Calculated properties

PBE0-D3(BJ) on r2SCAN+rVV10 geometries predicts that one N2 molecule in amorphous phase of Si₃N₄ (at one cell's lowest site, centred 2.52 Å from the nearest atom of the undisturbed glass, closest contact N to N 2.39 Å) (remark: not checked against measurements; a learned potential made the glass; for the intact gas, which may also react with the glass) has a binding energy of the dissolved species in the host (free gas as zero, negative if bound) of 1.11 eV.